{"formula": "zinc-blende AlP", "sg": "F-43m", "case": "interstitial Pt", "xc": "DFT-r2SCAN", "net atomic charge of Pt from Bader analysis, defect charge state +2 [e]": -1.00, "net atomic charge of Pt from Bader analysis, defect charge state +1 [e]": -1.07, "net atomic charge of Pt from Bader analysis, defect charge state 0 [e]": -1.05}